Computed values

- Sc5Cr in Cmmm: PET-OMat-S (machine-learned potential) (remark: not the ground state) bulk elastic modulus 51 GPa